| Formula | Symmetry | Method | Magnetization M [μ_B/atom] |
|---|---|---|---|
| CrCuO6Te | No. 34 | DFT-r2SCAN | 0.11 |